DFT results

gas-phase reaction Zn(N(CH3)2)(C2H5) → Zn(N(CH3)2) + C2H5 by PBE0-D3(BJ) (remark: not checked against measurements) => reaction enthalpy at 298 K 275.5 kJ/mol, molar reaction entropy at 298 K, 1 bar 171 J/(mol K)